DFT results

Task: estimate the PBE+D3 result for double perovskite InAgCs2Br6 [#225] (remark: without LO-TO splitting).
Answer: highest-frequency Γ mode without LO–TO splitting 163 cm^-1